Task: estimate the HSE06 result for a (110) slab of TaHfC2 [P4/nmm] (9.0 Å thick layer).
Answer: work function 3.50 eV

Task: estimate the r²SCAN result for a (10-10) slab of Cu3Co2Zr3 [P-62m] (5.7 Å thick layer).
Answer: work function 3.77 eV

Task: estimate the vdW-DF3-opt1 result for a (010) slab of Sn3Pt2MgSr2 [Cm] (4.4 Å thick layer).
Answer: work function 3.57 eV

Task: estimate the r2SCAN+SOC result for a (001) slab of Sc4BBi2 [I4/mmm] (22.4 Å thick layer).
Answer: work function 2.90 eV

Q: What does HSE06 give for the point defect Pb_In (4-fold site) in a sheet of In2ZnS4 (site fraction 1/8) (remark: doubtful)?
A: The work function is 5.95 eV.

Task: estimate the HSE06 result for a (001) slab of Al5S8 [F-43m] (9.8 Å thick layer).
Answer: work function 6.32 eV

Task: estimate the vdW-DF3-opt2 result for a (101) film of NiTi2 (slab thickness ca. 14 Å, Miller indices {310} in the underlying cubic lattice, Nb substitution at the outermost Ti positions).
Answer: work function 3.87 eV

Q: What does BLYP give for a (0001) slab of AlPdMg2 [P63/mmc] (12.9 Å thick layer)?
A: The work function is 2.76 eV.